Computed values

Formula & Symmetry & System & Theory & Result \\
\hline
NbO & Pm-3m, #221 & (110) facet & learned potential, on a structure that it relaxed and DFT didn't & E_ads(N) from an ML potential on its own relaxed geometry without DFT relaxation -1.80 eV \\
Rh4CoGe2 & P4/mmm, #123 & (001) facet, slab: large & learned potential, on a structure that it relaxed and DFT didn't & E_ads(N) from an ML potential on its own relaxed geometry without DFT relaxation -0.41 eV; E_ads(O) from an ML potential on its own relaxed geometry without DFT relaxation 0.90 eV; nitrogen adsorption energy minus oxygen adsorption energy from a machine-learning force field (MLFF), on an MLFF-optimised structure not optimised by DFT -1.31 eV \\
W3Ir2ZnC & Fd-3m & (111) surface, slab: large & learned potential, on a structure that it relaxed and DFT didn't & E_ads(N) from an ML potential on its own relaxed geometry without DFT relaxation -1.37 eV; E_ads(O) from an ML potential on its own relaxed geometry without DFT relaxation -1.32 eV; nitrogen adsorption energy minus oxygen adsorption energy from a machine-learning force field (MLFF), on an MLFF-optimised structure not optimised by DFT -0.05 eV \\